Simulation summary

We ran DFT-r2SCAN on KFePdO4 [P2/m] (remark: or more) and found that its effective electron mass mn* in the direction of largest mass is 50 m₀.
We ran DFT-r2SCAN on Sc3As2S [I4/mmm] and found that its formation energy from the elements is -1.79 eV per atom.